Computed values

Within rev-vdW-DF2, interstitial N at the coincidence interface of tetragonal MoSi2(110) with two sheets of graphene (one solute atom per 0.71 nm², matched at 4:13 surface cells, rotated by 13.9°, graphene strained by 2.1% and 1.8%) (remark: the same calculation in r2SCAN missed its lab check; an idealized interface, with no sites tried inside the graphene) is found to have a Rice-Wang change in the work of separation per solute atom (negative if embrittling) (solute on the graphene fracture surface) of 5.36 eV.

Within HSE06 (relaxed in HSE06), interstitial H in amorphous In-Ga-Zn-O with an In:Ga:Zn atomic ratio of 2:1:3 (mean over samples, Fermi level at the conduction band minimum, against ½H2) (remark: a learned potential made the glass; the activation energy is too high, to judge by measurements) is found to have a lowest formation energy plus long-range migration barrier (charge +1) of 0.13 eV.

An O atom (bonded to 2 In and 2 Zn; 3.00 Å from the defect) at interstitial H (charge -1; as H on metal; nearest metals In at 1.7 Å, In at 2.1 Å, Zn at 2.9 Å, Ga at 3.0 Å and In at 3.1 Å) in a-InGaZnO (In:Ga:Zn = 4:2:3) was studied in HSE06 on r2SCAN geometries (remark: such values missed their lab check; a learned potential made the glass; usually not the lowest form at this charge), where its quadrupole coupling C_Q of ¹⁷O equals 2.36 MHz.

Within RPBE on r2SCAN geometries, a single interstitial W atom in a-Ta36Si14N50 (relaxed from the largest voids, mean over sites) (remark: not checked against measurements; a learned potential made the glass; the glass settled further at some sites) is found to have a solution energy (against bulk W) of 1.41 eV.